Task: estimate the r²SCAN result for Cu8Sn (I4/mmm, tetragonal) (remark: doubtful).
Answer: near-Fermi-level density of states (DOS, window half-width ≈ 0.2 eV) 0.261 states/eV per atom

Task: estimate the r²SCAN result for a (0 0 1)-oriented surface of UPb2TeO8 (P2_1/c, monoclinic) (4.0 Å film).
Answer: conduction band minimum below the vacuum level 4.10 eV

Task: estimate the rev-vdW-DF2 result for a sheet of ZrSnSe4 (P2/m) (2 layers).
Answer: WF 6.07 eV

Q: What does r²SCAN give for In substituting for Ge in Li2ZnGeS4 (Pc) (1 in 4)?
A: The ΔE_sub is 1.02 eV.

Q: What does vdW-DF2 give for the point defect In_Mg^× (13-fold site) in Mg6ZnIn2 (P-62m, hexagonal) (27-atom cell)?
A: The near-Fermi-level density of states (DOS, window half-width ≈ 0.4 eV) is 0.400 states/eV per atom.

Q: What does HSE give for the point defect Bi_Sn (site 2 of 3) in Sn3Ge3Se5Te (P3m1, trigonal) (1 in 9) (remark: doubtful: it includes the strain energy of another functional's geometry)?
A: The ΔE_sub is 0.94 eV.

Task: estimate the GGA-PBEsol result for BaPtGa2 (R-3m, rhombohedral).
Answer: V/N 23.4 Å^3/atom

Q: What does PET-MAD-S 1.6 (machine-learned potential) give for a neutral C vacancy in Ti4C2PSe (P-6m2) (32-atom cell, from the pure elements)?
A: The E_form is 2.78 eV.

Q: What does HISS give for the point defect Ag_Pt in Pt3In2 (P6_3/mmc, hexagonal) (1 in 24)?
A: The near-Fermi-level density of states (DOS, window half-width ≈ 0.4 eV) is 0.165 states/eV per atom.

Task: estimate the PBEsol+DMFT result for a (11-20)-oriented surface of TiAuAl (P-6m2, hexagonal) (4.3 Å film).
Answer: theoretical band gap 0.00 eV

Q: What does GGA-PBEsol give for Zn15CdS10Te6 (P3m1) (middle pair)?
A: The theoretical E_LUMO − E_HOMO is 0.156 eV.

Task: estimate the HISS+SOC result for a (1 0 0)-oriented surface of RhSbO4 (I4_1md, tetragonal) (9.8 Å film).
Answer: ionization energy 7.71 eV

Task: estimate the GGA-PBEsol result for Ca3TeC3 (P-6m2).
Answer: 50th-percentile optical transition energy 4.351 eV

Task: estimate the HSE06+D3 result for a nanosheet of Hf3Zr2S9Te (Cm, monoclinic) (1 layer).
Answer: mean nearest-neighbor separation 2.554 angstrom, thickness between the outermost atoms 3.468 angstrom, lattice constant a 3.670 angstrom and lattice parameter b 31.74 angstrom

Task: estimate the r²SCAN result for a (1 1 0)-oriented surface of AgBSe2 (I-42d, tetragonal) (8.0 Å film).
Answer: surface energy per unit area 0.18 J m⁻²

Q: What does GGA-PBEsol give for the point defect N_S (site 4 of 4) in RbSbS2 (P-1, triclinic) (1 in 16)?
A: The total spin moment per cell is 1 Bohr magnetons and the largest single-site spin moment (m_max) is 0.270 Bohr magnetons.

Task: estimate the HISS result for a nanosheet of InGaTe2 (P-3m1, trigonal) (3 layers) (remark: doubtful).
Answer: conduction band minimum below the vacuum level 4.00 eV

Task: estimate the r²SCAN result for a (1 0 0)-oriented surface of Sr2Ca2Bi2S (I4/mmm, tetragonal) (12.9 Å film).
Answer: theoretical minimum direct energy gap 0.184 eV

Q: What does sX-LDA give for a (1 0 0)-oriented surface of InGa2AlO6 (C2/c, monoclinic) (9.3 Å film)?
A: The conduction band minimum below the vacuum level is 4.58 eV.

Q: What does GGA-PBEsol give for a (010) slab of CuP4 (about 7 Å thick, with As for the outermost P)?
A: The near-Fermi-level density of states (DOS, window half-width ≈ 0.2 eV) is 0.380 states/eV per atom.

Q: What does AM05 give for La4NiGa3 (Pmm2)?
A: The near-Fermi-level density of states (DOS, window half-width ≈ 0.4 eV) is 1.033 states/eV per atom.

Task: estimate the GGA-PBEsol result for the point defect Vac_W^× (site 1 of 2) in W2MoAl3N6 (P3m1, trigonal) (48-atom cell) (remark: doubtful: the cells may differ in a second way, such as a distortion that only some of them made, so their differences needn't come from the stated change).
Answer: near-Fermi-level density of states (DOS, window half-width ≈ 0.4 eV) 0.400 states/eV per atom, total spin moment per cell 0.000 Bohr magnetons and largest single-site spin moment (m_max) 0.000 Bohr magnetons

Task: estimate the N12 result for Li substituting for Mg (site 2 of 3) in Mg5RhCu4 (P4/mmm) (1 in 20).
Answer: near-Fermi-level density of states (DOS, window half-width ≈ 0.4 eV) 0.312 states/eV per atom

Q: What does GGA-PBEsol give for ScCoFeGe2 (I-4m2)?
A: The near-Fermi-level density of states (DOS, window half-width ≈ 0.4 eV) is 0.794 states/eV per atom.

Task: estimate the DFT-LDA result for a (1 0 0)-oriented surface of TlHF2 (I4/mcm, tetragonal) (14.6 Å film) (remark: doubtful: it includes the strain energy of another functional's geometry).
Answer: surface energy per unit area 0.24 J m⁻²

Task: estimate the r2SCAN+SOC result for the point defect H_i^× in Ti3Nb2 (I4/mmm, tetragonal) (25-atom cell, Nb-rich) (remark: doubtful: it includes the strain energy of another functional's geometry).
Answer: E_form -0.62 eV

Task: estimate the r²SCAN result for Ta3TiRu4 (Im-3m, cubic) (remark: doubtful: the cell and its end members may not have kept one structure).
Answer: TiRu–TaRu mixing energy (Pm-3m endmembers as reference) -11.60 meV per atom

Q: What does HSE give for the point defect Te_S (site 1 of 2) in Cd5S3Se2 (Cm, monoclinic) (1 in 9) (remark: doubtful: it includes the strain energy of another functional's geometry)?
A: The ΔE_sub is 0.48 eV.

Q: What does HSE give for a (1 0 1)-oriented surface of PdSe (palladium(II) selenide) (P4_2/mmc, tetragonal) (6.3 Å film)?
A: The theoretical minimum direct energy gap is 1.002 eV.

Q: What does DFT-LDA give for a sheet of YI3?
A: The ionization energy is 6.06 eV.

Task: estimate the HSEsol result for In substituting for Mg in MgY3Zn4 (R-3m) (1 in 4).
Answer: near-Fermi-level density of states (DOS, window half-width ≈ 0.4 eV) 0.466 states/eV per atom

Q: What does r²SCAN give for Co4Fe4PdPt3Ni4 (C2/m, monoclinic)?
A: The V/N is 12.4 Å^3/atom.